DFT results

formula; case; method; remark; thermodynamically stable charge state for all Fermi levels in the gap of amorphous InGaZn4O7 [e]
oxygen vacancy near the a-HfO2/a-InGaZn4O7 interface; 1.0 Å into the a-HfO2 from interface 1; HISS; "one site in one model; shallow levels aren't counted; the defect moves or rebonds away from this site; a lower structure may be missing"; 2
H_i point defect near the interface of a-Al2O3 on a-InGaZn4O7; 2.2 Å from interface 1 in a-InGaZn4O7, bonded to 1 O for q = +1 and to 2 Ga for q = -1; HSE; "one site in one model; shallow levels aren't counted"; 1